## SrPdTl2 (space group Cmcm)
r²SCAN results
Pd quadrupolar coupling magnitude: 79.1 MHz
highest Pd NQR frequency: 23.7 MHz
Vzz(Tl): 14.7 ×10²¹ V/m²
EFG asymmetry parameter η at the Tl site: 0.65

## LiY2Os (space group Fm-3m)
r²SCAN results
volume: 20.8 Å^3/atom

## Bi₂Rh₂O₇ pyrochlore
r²SCAN results
optical dielectric constant (real part, 633 nm): 3.8
imaginary permittivity ε″ at 633 nm: 1.8

## BaMg2CrH8 (space group P-3m1)
r²SCAN results
band gap pressure coefficient: -26.0 meV/GPa
calculated ∂Eg/∂(ln V): 1.17 eV
calculated dE_g^dir/d ln V: 0.39 eV
d ln M/d ln V: 0.24
bulk modulus (K): 44.9 GPa

## Ca2Zn2In (space group Cmmm)
r²SCAN results
(ρλ)_max (worst transport axis): 31.9 ×10⁻¹⁶ Ω m²

## Sc₃Cu₂In₃ (space group P6̄2m)
r²SCAN results
orbital-resolved DOS at EF for Sc 3d (eV⁻¹ per Sc atom): 0.77
orbital-resolved DOS at EF for Cu 3d (eV⁻¹ per Cu atom): 0.088
orbital-resolved DOS at EF for In 5s (eV⁻¹ per In atom): 0.037
orbital-resolved DOS at EF for In 5p (eV⁻¹ per In atom): 0.31

## Pb₂Cu₃O₂(NO₃)₂(SeO₃)₂ (space group Cmc2₁)
r2SCAN+rVV10 results
calculated band gap: 1.18 eV

## Ca₃PdGa₃ (space group C2/m)
r²SCAN results
optical absorption per unit volume of a small spherical particle in water between 400 and 700 nm: 30 μm²/μm³
optical absorption per unit volume of a small spherical particle in water between 700 and 1350 nm: 6.1 μm²/μm³

## CrSiO₃ (space group C2/c)
r2SCAN+U results
total magnetic moment per atom: 0.00 μB/atom

## Mg₂GaSn (space group P4/mmm)
r²SCAN results
optical dielectric constant (real part, 633 nm): -1.9
imaginary permittivity ε″ at 633 nm: 13

## GdTbO₂S (space group P3m1)
HSE results
remark: 4f levels left out
calculated smallest direct band-gap energy Eg,dir: 4.26 eV

## K2Na2CeS4 (space group C2/m)
r2SCAN+rVV10 shifted to the HSE06 gap results
refractive index at 589 nm in a direction 25° from the a axis: 2.03
n (E ∥ b, λ = 589 nm): 2.27
n at 589 nm along the indicatrix axis 62° from the crystallographic c axis: 2.29

## Co₂O(CO₃)₂ (space group C2)
r2SCAN+U results
shortest C–O bond length: 1.26 Å
shortest Co–O bond length: 1.72 Å

## Zr₂MnIr (space group P4/mmm)
r²SCAN results
volume: 18.1 Å^3/atom

## Ta6NiSn2 (space group P-62m)
r²SCAN results
optical reflectivity R at 450 nm: 50 %
optical reflectivity R at 550 nm: 53 %
optical reflectivity R at 633 nm: 54 %
optical reflectivity R at 650 nm: 55 %

## LaAg₂Si₂ (space group I4/mmm)
r²SCAN results
Vzz(La): 3.90 ×10²¹ V/m²
EFG asymmetry parameter η at the La site: 0.00
La quadrupolar coupling magnitude: 19.4 MHz
highest La NQR frequency: 4.16 MHz
Vzz(Ag): -3.89 ×10²¹ V/m²
EFG asymmetry parameter η at the Ag site: 0.00

## CrSnO(BO₃) (space group Pnma)
r2SCAN+U results
shear modulus: 60.8 GPa
Young's modulus: 151 GPa
Poisson's ratio: 0.24
density ρ: 4.86 g/cm3
bulk modulus (K): 92.8 GPa
A^U: 1.8

## Y₆NbO₁₂ (space group R3̄)
r²SCAN results
me* (DOS): 5.9 m₀
effective density of states at the conduction band edge at 300 K: 3.6e+20 cm^-3
separation between the lowest conduction band and the next one of the same spin: 3.34 eV
hole effective mass mh*: 7.7 m₀
hole DOS effective mass: 9.1 m₀
hole effective density of states (Nv) at 300 K: 6.8e+20 cm^-3

## La2Mg3Ag (space group Pmm2)
r²SCAN results
optical absorption per unit volume of a small spherical particle in water between 400 and 700 nm: 23 μm²/μm³
optical absorption per unit volume of a small spherical particle in water between 700 and 1350 nm: 4.6 μm²/μm³

## EuPt₂As₂ (space group P4/nmm)
r²SCAN results
N(EF): 0.73 per eV per atom

## Hf2MoB2 (space group P4/mbm)
r²SCAN results
CIELAB lightness: 71
a*: 8
b* value: -1
colour coordinate C* (CIELAB): 8

## Co3(BO3)2 (space group P21212)
r2SCAN+U shifted to the HSE06 gap results
refractive index n (λ → ∞): 1.85
high-frequency dielectric constant ε∞: 3.42
index of refraction at 589 nm: 1.88
long-wavelength refractive-index anisotropy: 0.027
birefringence at a wavelength of 589 nm: 0.029
Abbe number Vd: 43
experiment: Co3(BO3)2 (Pnnm): refractive index 1.89 (at 589 nm, greatest principal value)

## Tl₂MoSCl₅ (space group I4mm)
r2SCAN+U+rVV10 shifted to the HSE06 gap results
refractive index n (λ → ∞): 2.32
high-frequency dielectric constant ε∞: 5.40
index of refraction at 589 nm: 2.64
long-wavelength refractive-index anisotropy: 0.337
birefringence at a wavelength of 589 nm: 0.664
direct-transition absorption onset at α = 1 × 10⁴ cm⁻¹: 2.22 eV

## SrYPt₂ (space group Pmn2₁)
r²SCAN results
average Bader volume per Sr atom: 19.2 Å^3
average Bader volume per Y atom: 15.4 Å^3
average Bader volume per Pt atom: 31.1 Å^3